| formula | space group | functional | remark | result |
|---|---|---|---|---|
| trigonal TlCdInBr6 | P312, no. 149 | LDA | doubtful: it relaxed to a cell whose proportions differ from the given one's by over 8% | electron effective mass 0.71 electron masses |
| cubic ZrCu2Zn | Fm-3m, no. 225 | PET-OMAD-S (machine-learned potential) | - | bulk modulus 127 GPa |
| monoclinic La2TeSeS | P2/m, no. 10 | rVV10 | - | shear modulus (Hill average) 10.60 GPa; Young's modulus (Hill average) 28.38 GPa; highest zone-centre vibration of the computed cell 209.2 cm⁻¹; energy of mixing from La2Te2S and La2Se2S in the R-3m structure 2.366 meV/atom; Poisson's ratio (Hill average) 0.339 |
| trigonal Sn2Pb9Si | P3m1, no. 156 | PBEsol | - | density 7.716 g/cm³; mean distance to the nearest neighbour 2.881 Å; lattice constant a 4.769 Å; lattice constant c 23.28 Å; mean distance from the Pb site to its 4 nearest neighbours 2.936 Å |
| Ta2ZrMoP4 | Pmm2 | MACE-MPA-0 (machine-learned potential) | - | shear modulus (Hill average) 103.0 GPa; Young's modulus (Hill average) 259.1 GPa; Poisson's ratio (Hill average) 0.257; longitudinal speed of sound in a polycrystal 5.930 km/s; transverse speed of sound in a polycrystal 3.390 km/s; elastic Debye temperature 449.0 K |
| hexagonal FrLaO2 | P6_3/mmc, no. 194 | PET-MAD-S 1.6 (machine-learned potential) | without LO-TO splitting | highest zone-center phonon 407 cm⁻¹ |
| triclinic In2AlGaB2Sb6 | P1, no. 1 | r2SCAN | - | volume 26.8 Å³ per atom |
| tetragonal CaWS4 | I4_1/a, no. 88 | HSE06 | - | calculated smallest direct gap 1.789 eV |